{"compound": "ScCu2AlO4", "space_group": "P-3m1", "method": "r²SCAN+D3(BJ)-ATM", "V/N [Å³/atom]": 11.2}
{"compound": "SnHfO3", "space_group": "R-3c", "method": "LDA", "V/N [Å³/atom]": 13.1}
{"compound": "InGaZnO4", "space_group": "R3m", "method": "vdW-DF3-opt2", "V/N [Å³/atom]": 11.9}
{"compound": "CsNaCdO2", "space_group": "C2/m", "method": "r2SCAN", "V/N [Å³/atom]": 18.9}
{"compound": "Ba2IrNiO6", "space_group": "Fm-3m", "system": "biaxially strained by +3% in the (001) plane", "method": "r2SCAN", "V/N [Å³/atom]": 13.4}
{"compound": "NbPt2Al", "space_group": "P4/mmm", "method": "AM05", "V/N [Å³/atom]": 14.9}
{"compound": "Sr2Ag", "space_group": "Pnnm", "system": "at 1 gigapascals", "method": "HSE06", "V/N [Å³/atom]": 42.6}
{"compound": "Cs2MgC2O6", "space_group": "R-3m", "method": "MACE-MPA-0 (machine-learned potential)", "V/N [Å³/atom]": 16.6}